Task: estimate the HSE06 result for substitutional boron on the antimony site in BiSbTe3 (space group #10) (an ordered alloy).
Answer: shortest B–Te bond length, q = 0 2.17 Å and distance of the B atom from the lattice site, charge 0 1.28 Å